Q: What does r2SCAN give for tetragonal BaCa2LaIr [#123]?
A: The DOS at EF with SOC is 0.81 per eV per atom.

Task: estimate the r2SCAN+rVV10 result for tetragonal Ca2La4Bi3N2 [#139].
Answer: DOS at EF with SOC 0.31 per eV per atom

Q: What does r2SCAN give for tetragonal Hf6MoPt [#139]?
A: The DOS at EF with SOC is 1.05 per eV per atom.

Q: What does r2SCAN give for cubic IrPtCuAl [#216]?
A: The DOS at EF with SOC is 0.35 per eV per atom and the spin-orbit-corrected cohesive energy E_coh is 5.31 eV atom⁻¹.

Q: What does r2SCAN give for tetragonal Rh2TaSn [#139]?
A: The DOS at EF with SOC is 0.69 per eV per atom.

Task: estimate the r2SCAN result for monoclinic Ca2AuGa3 [#8].
Answer: DOS at EF with SOC 0.40 per eV per atom

Q: What does r2SCAN give for tetragonal Y10Sn4C3 [#139]?
A: The DOS at EF with SOC is 0.37 per eV per atom.

Q: What does r2SCAN give for monoclinic Ta6O13 [#12]?
A: The DOS at EF with SOC is 0.29 per eV per atom and the spin-orbit-corrected cohesive energy E_coh is 7.18 eV atom⁻¹.